{"formula": "AgF3", "sg": "R-3c, rhombohedral", "xc": "r2SCAN", "theoretical density [g cm⁻³]": 4.51, "decomposition energy (negative if stable) [meV/atom]": -40}